Within LDA, Co substituting for Cu (site 3 of 3) in η2-AlCu in C2/m (1 in 15) is found to have a lattice constant a of 11.83 Å, a lattice constant b of 4.007 Å, a lattice constant c of 6.731 Å, a mean distance from the doped site to its 11 nearest neighbours of 2.505 Å and a change in volume per atom of -0.644 %.

HfPdAl in F-43m was studied in PBEsol, where its lattice constant a equals 6.138 Å.

Within PBEsol, trigonal ordered Ga0.75Al0.25N in P3m1 is found to have a lattice constant a of 3.164 Å and a lattice constant c of 20.55 Å.

Substitutional phosphorus on the sulfur site (PS) (site 2 of 2) in rhombohedral ordered Ga0.5Al1.5S3 in R3 (16.7% P) was studied in PBE, where its lattice constant a equals 6.236 Å, its lattice constant c equals 16.51 Å, its mean distance from the doped site to its 4 nearest neighbours equals 2.539 Å and its change in volume per atom equals 2.496 %.

Substitutional indium on the magnesium site (InMg) (site 2 of 3) in tetragonal Ga1 Li1 Mg6 O8 in P4/mmm (1 in 12) was studied in PBE, where its lattice constant a equals 4.300 Å, its lattice constant c equals 8.625 Å, its mean distance from the doped site to its 6 nearest neighbours equals 2.202 Å and its change in volume per atom equals 4.829 %.

Within PBEsol, substitutional niobium on the titanium site (NbTi) in cubic perovskite BaTiO3 (1 in 8) is found to have a lattice constant a of 3.998 Å, a mean distance from the doped site to its 6 nearest neighbours of 1.997 Å and a change in volume per atom of 1.012 %.

Within PBEsol, substitutional bromine on the selenium site (BrSe) (next to 1 Mg and 3 Zn) in trigonal ordered Mg0.5Zn0.5Se in P3m1 (under -0.8% of biaxial strain in the (0001) plane, 1 in 18) is found to have a lattice constant a of 4.053 Å, a lattice constant c of 6.799 Å, a mean distance from the doped site to its 4 nearest neighbours of 2.691 Å and a change in volume per atom of 0.698 %.

trigonal Al2 In1 N3 in P3m1 was studied in PBE, where its lattice constant a equals 3.254 Å, its lattice constant c equals 8.079 Å, its density equals 4.726 g/cm³, its mean distance to the nearest neighbour equals 1.935 Å and its shortest distance between two atoms equals 1.871 Å.

Within PBEsol, substitutional magnesium on the titanium site (MgTi) in orthorhombic Al6 Ta1 Ti1 in Cmmm (1 in 4) is found to have a lattice constant a of 5.452 Å, a lattice constant b of 8.511 Å, a lattice constant c of 5.444 Å, a mean distance from the doped site to its 12 nearest neighbours of 2.880 Å and a change in volume per atom of 1.239 %.

Ni substituting for Au in AuSbTe2 in R3m (1 in 7) was studied in PBEsol, where its lattice constant a equals 4.102 Å, its lattice constant c equals 21.43 Å, its mean distance from the doped site to its 6 nearest neighbours equals 2.555 Å and its change in volume per atom equals -1.628 %.

Within r2SCAN, tetragonal ordered CdSe0.5Te0.5 in P4/nmm is found to have a lattice constant a of 4.176 Å, a lattice constant c of 11.81 Å, a density of 6.956 g/cm³, a mean distance to the nearest neighbour of 2.829 Å and a shortest distance between two atoms of 2.765 Å.

rhombohedral Mg3 O7 Zn4 in R3m was studied in PBEsol, where its lattice constant a equals 3.231 Å and its lattice constant c equals 55.12 Å.